At the non-SCC DFTB (tight binding) level, 2H-carborundum (P6$_3$mc, #186) (relaxed at 12 GPa from wurtzite) shows an enthalpy relative to the P63mc (form 1) structure of 8.74 meV/atom.